1. α-cristobalite SiO₂(101) surface with 4.9 single silanol groups per nm², band of the bend of CH bonded to two C and Hf (mixed with the C-C stretch of CH bonded to two C and Hf; the 4th highest in wavenumber of 6 such; 2 modes per cell) at the reacting site after the step O-H* + HfCp(NMe2)3 → O-Hf(C5H5)(NMe2)2* + HNMe2, in-plane cell area of 1.6 nm²: r2SCAN+rVV10 (remark: not checked against measurements; the product may have lower forms) IR intensity per cell with the field normal to the surface 1.1 km/mol
2. silicon (100)-(2×1) surface with one NH₂ group and one hydrogen atom per dimer and the groups lined up on one side of the row, band of the Si-N stretch of NH2 bonded to Si (mixed with the motion of the slab's own bonds; one mode per cell) at the reacting site before the step N-H* + SiMe3(NMe2) → N-SiMe3* + HNMe2, in-plane cell area of 1.2 nm²: r2SCAN+rVV10 (remark: not checked against measurements; this method's intensities are noisy on Si and Ge, and weak ones by twofold or more) IR intensity per cell with the field normal to the surface 9.9 km/mol
3. hydroxylated monoclinic HfO₂(001) (bridging OH density 7.6 nm⁻²), band of the bend of OH bonded to two Hf (the 2nd highest in wavenumber of 5 such; one mode per cell) at the reacting site after the step O-H* + HfCl4 → O-HfCl3* + HCl, in-plane cell area of 1.1 nm²: rev-vdW-DF2 (remark: not checked against measurements; the product may have lower forms) IR intensity per cell with the field normal to the surface 0.7 km/mol
4. β-Si₃N₄(0001) with NH₂ and NH coverages of 6.0 and 6.0 nm⁻², band of the antisymmetric deformation of CH3 bonded to N (mixed with the antisymmetric deformation of CH3 bonded to C; scissor of CH2 bonded to C and N; 6 modes per cell) at the reacting site after the step N-H* + Hf(NEtMe)4 → N-Hf(NEtMe)3* + HNEtMe, in-plane cell area of 1.5 nm²: rev-vdW-DF2 (remark: not checked against measurements; the product may have lower forms) IR intensity per cell with the field normal to the surface 9.0 km/mol
5. α-Al₂O₃(1-102) (hydroxylated, terminal OH: 4.1 nm⁻², bridging OH: 4.1 nm⁻²), band of the bend of OH bonded to Al (5 modes per cell), in-plane cell area of 1.2 nm²: GGA-PBEsol (remark: not checked against measurements) IR intensity per cell with the field normal to the surface 77 km/mol